{"compound": "a-InGaZnO₄ at a low density of 5.24 g/cm³", "system": "O atom (bonded to 2 In, 1 Ga and 1 Zn; to 1 In, 1 Ga and 1 Zn without the defect; 2.84 Å from the defect) at interstitial H (charge -1; as H on metal; nearest metals In at 1.7 Å, Ga at 3.1 Å, Ga at 3.5 Å, Zn at 3.7 Å and Ga at 3.7 Å)", "method": "r2SCAN", "remark": "such values missed their lab check; a learned potential made the glass; usually not the lowest form at this charge", "NQCC C_Q for ¹⁷O [MHz]": -2.81, "asymmetry η_Q of the quadrupole coupling tensor": 0.71}